With r²SCAN, we obtain for BaSr2F7 (C2/m) a G of 20.2 GPa, a modulus of elasticity of 54.4 GPa, a Poisson coefficient of 0.35, a mass density of 4.19 g/cm³, a K of 59.4 GPa and an AU of 1.8.